According to rSCAN, Lu2SbTe (R3m) has a volume per atom of 28.2 Å^3/atom.
At the HSE06 level, Zr2AuC (No. 194) shows a volume per atom of 16.9 Å^3/atom.
According to TM, GaAl4P5 (No. 82) has a volume per atom of 20.2 Å^3/atom.
According to r2SCAN, CaVZnF6 (P312) (+1.2% biaxial strain in the (0001) plane) has a volume per atom of 13.3 Å^3/atom.